Simulation summary

Task: estimate the BLYP result for Rh2LaB2N in #139.
Answer: electronic DOS in a window of about ±0.2 eV centered on the Fermi energy 0.169 states/eV per atom

Task: estimate the LAK result for MgSc2Cd in P4/mmm (on the lattice of MgSc2In).
Answer: electronic DOS in a window of about ±0.2 eV centered on the Fermi energy 0.820 states/eV per atom and average Fermi velocity 3.949 10⁵ m/s

Q: What does hybrid DFT (HSE06) give for ZnFeY2C in #123 (+2.4% [110] uniaxial strain)?
A: The electronic DOS in a window of about ±0.2 eV centered on the Fermi energy is 0.328 states/eV per atom, the ΔE vs. the undeformed cell is 3.648 meV atom⁻¹ and the uniaxial stress (tension positive) is 2.801 GPa.

Q: What does hybrid DFT (HSE06) give for Cu2Ni6C in #225 (fixed Ni6Zn2C cell)?
A: The electronic DOS in a window of about ±0.2 eV centered on the Fermi energy is 0.331 states/eV per atom.

Q: What does r²SCAN+rVV10 give for Cu4Sc3Y in #123 (fixed YSc3Pd4 cell)?
A: The electronic DOS in a window of about ±0.2 eV centered on the Fermi energy is 0.614 states/eV per atom.

Q: What does DFT (r2SCAN) give for NbMoVS6 in #8 (ε_biax = +2% in the (001) plane, all other strains zero)?
A: The electronic DOS in a window of about ±0.2 eV centered on the Fermi energy is 0.417 states/eV per atom.

Q: What does WC give for HfTiMoCo in P4mm (on the lattice of HfTiMoPt)?
A: The electronic DOS in a window of about ±0.2 eV centered on the Fermi energy is 0.979 states/eV per atom, the average Fermi velocity is 3.272 10⁵ m/s, the spin polarization near E_F is -4.67 % and the largest single-site spin moment (m_max) is 0.715 μ_B.

Task: estimate the DFT (PBEsol) result for LaZnSbN in R3m.
Answer: electronic DOS in a window of about ±0.2 eV centered on the Fermi energy 0.378 states/eV per atom, average Fermi velocity 5.228 10⁵ m/s, elastic modulus C11 91.78 GPa, elastic modulus C12 91.98 GPa, elastic modulus C13 50.45 GPa and elastic modulus C33 84.66 GPa

Task: estimate the MS1 result for AlMo2VN4 in #156.
Answer: electronic DOS in a window of about ±0.2 eV centered on the Fermi energy 0.478 states/eV per atom

Task: estimate the PBEsol+U result for GdIr in P63/mmc.
Answer: electronic DOS in a window of about ±0.2 eV centered on the Fermi energy 0.897 states/eV per atom, average Fermi velocity 3.590 10⁵ m/s, spin polarization near E_F 2.90 % and largest single-site spin moment (m_max) 6.936 μ_B

Task: estimate the DFT (PBEsol) result for Bi2PtSr in #65.
Answer: electronic DOS in a window of about ±0.2 eV centered on the Fermi energy 0.226 states/eV per atom, isotropic shear modulus μ (Hill approximation) 16.27 GPa, aggregate Young's modulus Y (VRH) 44.26 GPa, VRH Poisson's ratio 0.360, longitudinal acoustic velocity (polycrystalline average) 2.725 km s⁻¹ and shear sound speed (polycrystalline) 1.276 km s⁻¹

Task: estimate the hybrid DFT (HSE06) result for Al2FeMn in #123 (remark: doubtful: it relaxed to a cell whose proportions differ from the given one's by over 8%).
Answer: electronic DOS in a window of about ±0.2 eV centered on the Fermi energy 0.283 states/eV per atom, spin polarization near E_F -33.56 %, elastic modulus C11 -33.42 GPa, elastic modulus C12 160.8 GPa, elastic modulus C13 60.25 GPa and elastic modulus C33 140.3 GPa

Task: estimate the OFR2 result for Sn3Ge2Si3 in #156.
Answer: electronic DOS in a window of about ±0.2 eV centered on the Fermi energy 0.161 states/eV per atom

Q: What does r²SCAN+rVV10 give for Co2Si in #225 ((001) biaxial strain, ε = -2%)?
A: The electronic DOS in a window of about ±0.2 eV centered on the Fermi energy is 1.178 states/eV per atom, the average Fermi velocity is 3.323 10⁵ m/s, the spin polarization near E_F is -55.35 %, the largest single-site spin moment (m_max) is 0.447 μ_B, the ΔE vs. the undeformed cell is 8.372 meV atom⁻¹ and the mean in-plane stress (negative in compression) is -5.976 GPa.

Q: What does DFT (LDA) give for ZrTiSe2Te2 in P3m1?
A: The electronic DOS in a window of about ±0.2 eV centered on the Fermi energy is 0.382 states/eV per atom.

Q: What does N12-SX give for InAu2 in #227?
A: The electronic DOS in a window of about ±0.2 eV centered on the Fermi energy is 0.379 states/eV per atom.